DFT results

Q: What does HSE06 (relaxed in HSE06) give for interstitial hydrogen in low-density amorphous InGaZnO4 (5.24 g/cm³) (simulation cell of 168 atoms, sample ID 5, Fermi level at the conduction band bottom, energies vs. ½H2) (remark: a learned potential made the glass; not checked against measurements)?
A: The lowest defect formation energy over all sites, charge state +1 is -0.86 eV, the minimum formation energy across sites in the -1 charge state, excluding non-hydride configurations at -1 is 0.44 eV and the defect formation energy at the lowest-energy site (q = -1, OH beside two trapped electrons) is -0.11 eV.